Computed values

formula, case, functional, on-site spring constant k_min of iron in the most compliant direction [eV/Å²], intermediate principal value of the onsite force-constant tensor Φ_ii of the iron atom [eV/Å²], maximum principal value of the onsite force-constant tensor Φ_ii of the iron atom [eV/Å²]
3C-SiC, "iron-on-carbon substitution, neutral charge state, relaxed off-site Fe, interstitial-vacancy-like configuration", r2SCAN, 13.1, 28.0, 28.0